Computed values

At the PET-OMAD-S (machine-learned potential) level, AuCu5Ga2 (space group I4/mmm) (remark: doubtful: the cell and its end members may not have kept one structure) shows a formation energy referenced to the Pm-3m phases of Cu3Ga and Au3Ga of 12.15 meV atom⁻¹.